DFT results

compound; symmetry; system; functional; remark; result
Ruddlesden–Popper Nd₂Ti₂O₅S₂; -; S-site vacancy; r2SCAN with HSE06 band edges; "further charges may be stable; 4f levels left out"; "transition level ε(2+/+) measured from the VBM 2.02 eV; transition level ε(2+/+) measured down from the CBM 0.01 eV; transition level ε(+/0) measured down from the CBM 0.00 eV"
(001) monoclinic La₃BCCl₃ surface; P2₁/m; outermost layer LaCl, subsurface Cl; r²SCAN; -; E_surf 0.47 J/m^2
orthorhombic CsErCdTe₃; Cmcm; Li-on-Cd substitution; HSE; 4f levels left out; "transition level ε(0/−) measured from the VBM 0.05 eV; transition level ε(0/−) measured down from the CBM 2.15 eV"
rhombohedral Zn₃GaAlSe₆; R3; antisite Ga on the Al sublattice; DD-RSH-CAM; -; "transition level ε(+/0) measured from the VBM 0.04 eV; transition level ε(+/0) measured down from the CBM 3.09 eV"